{"formula": "a free-standing (010) film of 6 cation layers cut from monoclinic (P21/c) HfO2", "case": "with 2 × (O replaced by NH) on each face per 26 Å² cell", "xc": "PBEsol on r2SCAN+rVV10 geometries", "remark": "not checked against measurements", "surface energy γ (mean of both faces, relative to the crystal and free NH3 and H2O at 0 K) [J/m^2]": 2.62, "ΔE vs. bulk m-phase (P21/c) and free NH3 and H2O at 0 K [meV per cation]": 717.8, "E(products) − E(reactants) per O replaced by NH when the bare slab reacts with NH3 and liberates H2O [eV]": 0.938}
{"formula": "monoclinic HfZrO4", "sg": "Pc", "case": "Mg_{Hf}–H_{i}, polar orthorhombic phase, Hf and Zr in alternate (001) planes, charge -1, atom: O with 2 Zr at 2.08 to 2.21 Å, 1 Hf at 2.16 Å and 1 Mg at 2.16 Å, 2.2 Å from the defect", "xc": "r2SCAN meta-GGA", "O Bader charge q (ground state) [e]": -1.38, "defect-induced change in the Bader charge on oxygen [e]": -0.04}
{"formula": "alpha-quartz SiO2", "sg": "P3221", "case": "C on Si's site next to Ga on Si's site, charge 0, C1 symmetry", "xc": "PBEsol at r2SCAN's lattice", "length of the shortest C–O bond at the defect center [Å]": 1.243}
{"formula": "clean TiC(100) surface", "case": "HfCl4 adsorbed, 1.21 nm² supercell", "xc": "r2SCAN+rVV10", "d(Hf_ads–C_surf), shortest [Å]": 2.09, "d(Cl_ads–Ti_surf), shortest [Å]": 2.65, "adsorption-induced elongation of the molecule's longest-stretched Hf-Cl bond [%]": 6, "Bader charge of the adsorbate [e]": -0.47}
{"formula": "CH2C(O)CHCHCH(ads) → CH2C(O)CHCCH(ads) + H(ads) on the Mo(110) surface", "xc": "RPBE//rev-vdW-DF2", "forward activation barrier from the adsorbed reactant [eV]": 0.60}
{"formula": "the aqueous cleavage of the Si-O bond of SiF3-OB(OH)2 (a cluster model of borosilicate glass) by acid hydrolysis with H3O⁺", "case": "3 further explicit waters, etchant at 1 mol/L, an alternative to the lowest path found, associative path", "xc": "PBE0-D3(BJ)/SMD//B3LYP-D4", "remark": "this method missed its lab check; rough, as a constrained structure stands in for a saddle; probably too high, as the hydronium must stay beside the bond", "ΔG‡(25 °C, largest rise from reactants or any earlier minimum) [kJ mol⁻¹]": 78.7}
{"formula": "rutile TiO2 supercell (8 formula units) with 6 Ge substituting for Ti", "case": "Imm2, one SQS realization at zero stress, a ≤ b in the ideal rutile setting", "xc": "PBEsol on r2SCAN+rVV10 geometries", "remark": "not checked against measurements", "mean Z*_aa(Ti) [e]": 5.81, "mean Born effective charge Z*_bb of Ti [e]": 5.81, "mean Born effective charge Z*_cc of Ti [e]": 6.32, "mean Z*_aa(Ge) [e]": 4.27, "mean Born effective charge Z*_bb of Ge [e]": 4.27, "mean Born effective charge Z*_cc of Ge [e]": 4.74}
{"formula": "N2H4 on the mixed hafnium/nitrogen-terminated HfN (100) surface", "xc": "detailed balance with unit sticking on rev-vdW-DF2", "remark": "this method missed its lab check on binding energies; the program warned about an electronic state", "log10 k_des(200 °C) in s⁻¹": 2.5, "log10 k_des(300 °C) in s⁻¹": 5.0, "log10 k_des(400 °C) in s⁻¹": 6.8}